Calculations on chromium-doped Hf0.5Zr0.5O2 in the polar Pca2_1 phase, Cr on 12.5% of cation sites with compensating V_O on 3.12% of O sites (no applied stress, Hf14Zr14Cr4O62 quasirandom supercell (one configuration), homogeneous reversal via polar-spacer layer interchange) with r2SCAN (remark: not checked against measurements) yield a switching barrier of 25.5 meV per formula unit, an energy of the reversed state relative to the start, with the dopants left in place of -0.1 meV per formula unit and a spontaneous polarization (half the charge switched along c) of 36.8 μC/cm². With HISS, we obtain for N on O's site in HfSiO4 (I41/amd) (net spin 2 μB at charge +3 and 1 μB at charge +2, in a metastable form at charge +2) (remark: one charge is never the lowest (negative U); the same atoms are lower as another defect; the spin is unsure; such values missed their lab check) an emission width at 0 K (electron capture at charge +3) of 0.64 eV. With LAK on r2SCAN geometries, we obtain for an O atom (bonded to 3 In and 1 Ga; 2.85 Å from the defect) at an O vacancy with one H 3.2 Å away (charge -1; as H on metal; the missing O was bonded to 1 In and 2 Ga; the metals nearest to the vacant site are In at 1.7 Å, Ga at 1.7 Å, Ga at 2.2 Å, Ga at 2.6 Å and Ga at 3.5 Å) in amorphous In-Ga-O with In:Ga = 1:1 (remark: such values missed their lab check; a learned potential made the glass; metals trap two of the electrons, and in HSE06 such forms are almost never as stable as charge +1; includes a lasting rearrangement of the glass) a quadrupole coupling C_Q of ¹⁷O of -2.44 MHz. Calculations on the ligand transfer F* + SiCl2(CH3)2 → Cl* + SiFCl(CH3)2, which hands Cl to a top Al atom (originally bonded to 5 F) on α-AlF3(01-12), five-coordinated site (in-plane supercell area: 1.92 nm2) with ωB97M-V//r2SCAN+rVV10 (remark: not checked against measurements) yield an energy of the most strongly bound state found (relative to the separated reactants) of -1.72 eV. With RPBE, we obtain for an isolated V adatom on the clean (001) surface of tetragonal β-Mo2N-type W2N (remark: the same calculation in r2SCAN+rVV10 missed its lab check on metal adatoms; the adatom is metastable, as it's lower once it enters or rearranges the surface; functionals disagree on its spin; the surface is metastable, as it has a lower form) an adsorption energy from the free atom (negative if bound) of -3.544 eV. With r2SCAN ΔSCF on r2SCAN+rVV10 geometries, we obtain for a surface Ti atom (bonded to 9 Ti, and to O and Ru of the adsorbate; 0.2 Å below the adsorbate-free surface's top heavy atom; one of 2 alike) beside reacted RuO4 (split into ORu (on Ti) and 3 × O (on Ti)) on adsorbate-free Ti(0001) (adsorbate coverage of 0.84 per nm²) (remark: its lab check passed, but had no case like this; other products may be lower) a core-level Ti 2p3/2 binding energy (from the Fermi level, calibrated to one measured line) of 453.62 eV, a core-level Ti 2p3/2 binding-energy shift (relative to the substrate's own line) of -0.11 eV, an initial-state part of the Ti 2p3/2 shift (relative to the substrate's own line) of -0.24 eV and a final-state (screening) part of the Ti 2p3/2 shift (relative to the substrate's own line) of 0.13 eV. Calculations on a Zn atom (bonded to 5 O; 2.27 Å from the defect) at interstitial H (charge -1; as a hydroxyl; nearest metals Zn at 2.3 Å, Zn at 2.3 Å, Zn at 2.4 Å, Zn at 2.4 Å and Zn at 2.5 Å) in amorphous Ga-Zn-O with Ga:Zn = 1:5 with HSE06 on r2SCAN geometries (remark: such values missed their lab check; a learned potential made the glass; it may ionize in a larger cell; metals trap two of the electrons, and in HSE06 such forms are almost never as stable as charge +1; includes a lasting rearrangement of the glass) yield a quadrupole coupling C_Q of ⁶⁷Zn of 16.8 MHz. With r2SCAN+rVV10//rev-vdW-DF2, we obtain for the reaction AlH3(N(CH3)3)* → AlH3* + N(CH3)3* on Al-terminated Al3Ti(110) precovered with 7.1 CH3 per nm² (periodic surface cell of 1.4 square nanometres) (remark: the same calculation in rev-vdW-DF2 missed its lab check on clean surfaces' barriers; an adsorbed state may be short-lived; the layer has a lower arrangement that the search missed; the search may have missed a lower arrangement of the layer; the layer is metastable) an activation barrier from the adsorbed reactant of 0.35 eV. Calculations on a La–Cl defect pair (LaAl–ClO) in alpha-Al2O3 (R-3c, No. 167) (charge 0, spin 1/2, about C1 symmetry, nucleus: Al with 5 O at 1.79 to 1.95 Å and 1 Cl at 2.25 Å, 3.4 Å from the atom with the most spin) with r2SCAN on HSE06 geometries (remark: this charge is never the stable one) yield a net spin on the atom (in its Voronoi cell) of 0.013 electrons. With HSE06, we obtain for Ba on Si's site in Si2CN4 (Aea2) a zero phonon line (electron capture at charge -1) of 3.77 eV, a relaxation energy (electron capture at charge -1) of 1.08 eV, a mean phonon energy (electron capture at charge -1) of 97 meV, a classical barrier to nonradiative capture (electron capture at charge -1) of 1.68 eV, an emission peak if radiative (electron capture at charge -1) of 2.69 eV and an emission width at 300 K (electron capture at charge -1) of 0.78 eV. Calculations on the reaction O(g) → O(surface) on Ge(111) with a full H monolayer, one per outermost Ge, plus 2.4 adsorbed O per nm² (in-plane supercell area: 1.25 nm2) with HSE06//r2SCAN+rVV10 (remark: r2SCAN+rVV10 missed its lab check on metals) yield a mean reaction energy (from zero up to this coverage) of -5.21 eV. Calculations on Ga on Ge's site in rutile GeO2 (P42/mnm) with DD-RSH-CAM yield a displacement of the Ga atom from the lattice site (charge +1) of 0.22 Å. With r2SCAN, we obtain for an O atom (bonded to 1 In and 3 Zn; 2.95 Å from the defect) at an O vacancy (charge +2; the missing O was bonded to 1 In and 3 Zn; nearest metals Zn at 1.8 Å, In at 2.5 Å, Zn at 2.5 Å, Zn at 2.6 Å and In at 3.3 Å) in amorphous In-Zn oxide (In:Zn = 1:2) (remark: such values missed their lab check; a learned potential made the glass; includes a lasting rearrangement of the glass; the sign means little, as η is near 1) a quadrupole coupling C_Q of ¹⁷O of -1.97 MHz and a field-gradient asymmetry η of 0.93. Calculations on SiH2Cl2* dissociating into SiHCl2* and H* on Ru/Si-terminated RuSi (CsCl type) (110) precovered with 2.1 trimethylenemethane per square nanometre (0.97 nm² cell, tmm: trimethylenemethane) with RPBE//rev-vdW-DF2 (remark: not checked against measurements; the surface itself rearranges; the layer rearranges into a higher form than its reference, and a lower one may exist; an adsorbed state may be short-lived; it may split as it lands) yield a reaction energy (each species adsorbed separately) of -0.66 eV. With r2SCAN on HSE06 geometries, we obtain for a F–Fe defect pair (F_i–Fe_Ga) in hexagonal GaN (charge -1, spin 5/2, about Cs symmetry, nucleus: Ga with 4 N at 1.91 to 1.95 Å, 3.2 Å from the atom with the most spin, mean of 2 alike) a quadrupole coupling eQVzz/h of ⁶⁹Ga of -7.41 MHz and a net spin on the atom (in its Voronoi cell) of 0.008 electrons. Calculations on the reaction Al-O + HCl → Al-Cl + H-O of one molecule with one Al-O bond in amorphous Zr2Al2O7 (at one 1.85 Å bond picked for a low transition state, with the attacked Al bonded to 5 O, and the leaving O to 1 Al and 3 Zr at angles of 91°, 101° and 110° to the bond) with PBE0-D3(BJ) on r2SCAN+rVV10 geometries (remark: a learned potential made the glass) yield a computed gap of the cell at Γ (before the molecule comes) of 5.81 eV.